Calculated properties

When In2Al5PAs6 (Cm) is calculated with PBE, the volume is 24.7 Å³/atom.